Sc2ZnO4 (No. 227) / HSE06 / net moment 0.00 μB/atom